DFT results

- polar orthorhombic (Pca21) ZrO2 with Sc on 9.38% of the cation sites and V on 9.38% of the cation sites, stress-free, one quasi-random Zr26Sc3V3O64 cell, lowest unconstrained path found for polarization reversal in 32 formula units: r2SCAN+rVV10 (remark: not checked against measurements) barrier height for polarization switching 7.0 meV per formula unit
- amorphous In-Ga-Zn-O (In:Ga:Zn = 1:4:1), O atom (neighbours Ga at 1.84 Å (which has 4 O), Ga at 1.89 Å (5 O), Ga at 2.22 Å (5 O); 3.43 Å from the defect) at an O vacancy (charge 0; the missing O was bonded to 3 Ga; nearest metals Ga at 1.5 Å, Ga at 1.6 Å, Ga at 2.6 Å, Ga at 3.5 Å and Zn at 3.5 Å): LAK with a full core hole on r2SCAN geometries (remark: such values missed their lab check; a learned potential made the glass) O K-edge absorption onset shift relative to the same atom without the defect -0.65 eV, O K-edge XAS centroid shift vs. the same atom in the defect-free structure -0.12 eV
- wurtzite AlN in P63mc, B on Al's site next to a vacancy of N, net spin 0 μB at charge +1 and 1 μB at charge 0: HISS (remark: such values missed their lab check) vertical emission energy for radiative electron capture at charge state +1 0.54 eV, vertical excitation energy from the defect level to the CBM, initial charge state 0 2.49 eV, vertical emission energy for radiative capture of a hole by the defect in charge state 0 4.13 eV, vertical photoionization energy for hole emission from charge state +1 6.08 eV
- VP₂ in C2/m, axes b < c < a: r2SCAN + Boltzmann transport with electron-phonon scattering (remark: this method missed its lab check on Hall coefficients for a constant mean free path) directionally averaged low-field Hall coefficient R_0 at T = 295 K -81.3 ×10⁻¹⁰ m³/C, lattice-scattering-limited Hall mobility at 295 K based on averages over directions 130 cm2/V·s
- TMGa on the bare InAs(110) surface, intact molecule, surface coverage 0.64 nm^-2: r2SCAN+rVV10 adsorbate charge state from Bader charge analysis (net charge, electron gain negative) -0.12 e, adsorption-induced vacuum level shift 0.02 eV
- additional S atom in a-Ti₃₅Al₁₅N₅₀, in one cell, at the highest saddle of the easiest endless path, with nearby atoms Al 2.25, Al 2.33, Ti 2.34, Ti 2.58, Ti 2.79 Å away: r2SCAN meta-GGA (remark: a learned potential made the glass) S Bader charge -1.51 e, estimated partial volume per S atom 18.2 Å^3, change in net moment of the cell on inserting sulfur -0.36 μ_B, Δr_max over all host atoms (found for N) 2.39 angstrom
- amorphous In-Ga-Zn-O (In:Ga:Zn = 1:1:2), In atom (bonded to 5 O at 2.08 to 2.23 Å), quenched structure 8, no defects: r2SCAN meta-GGA (remark: such values missed their lab check, which had only other elements; a learned potential made the glass) C_Q (e²qQ/h) of ¹¹⁵In -233 MHz, EFG asymmetry parameter η 0.81
- amorphous In-Ga-Zn-O (In:Ga:Zn = 4:2:3), O atom (neighbours Ga at 1.80 Å (which has 4 O), Zn at 2.02 Å (5 O), In at 2.05 Å (5 O)), pristine, quenched model 5, 1 eV broadening, energies calibrated against the measured ZnO peak: r2SCAN with a full core hole (remark: not checked against measurements; a learned potential made the glass) absolute height of the 1st of 4 peaks in the oxygen K-edge absorption spectrum 0.69 Mb, O K-edge XAS peak cross-section (peak 2 of 4) 0.68 Mb, O K-edge absorption cross section at the 3rd of 4 peaks 0.86 Mb, absolute height of the 4th of 4 oxygen K-edge XAS peaks 0.72 Mb